Pt13Te15 (R3m) | r²SCAN+D4 | mass density 11.39 g/cm^3 | decomposition energy ΔEd (compound minus competing phases) 44 meV per atom | DOS(EF) 0.42 per eV per atom
Mg4InV3P16O48 (P-1) | r²SCAN+U | mass density 3.03 g/cm^3 | decomposition energy ΔEd (compound minus competing phases) 38 meV per atom
Ni4VO8 (R3m) | r2SCAN (remark: the magnetic order is undecided) | magnetic moment 0.0 Bohr magnetons per atom
ordered In1.5Al5.5O9 (R32) | r²SCAN+rVV10 | heat of formation -3.0 eV atom⁻¹